Calculated properties

r2SCAN meta-GGA predicts that monoclinic YScMn2Ge2C (space group Cm) has a heat of formation of -0.60 eV per atom. r2SCAN meta-GGA predicts that monoclinic Sc8AuGa2 (space group C2/m) has a heat of formation of -0.40 eV per atom. r2SCAN meta-GGA gives Ba2CuAu3 (space group Fmmm) a heat of formation of -0.66 eV per atom. r2SCAN meta-GGA predicts that hexagonal SrPd4In6 (space group P-6m2) has a heat of formation of -0.60 eV per atom.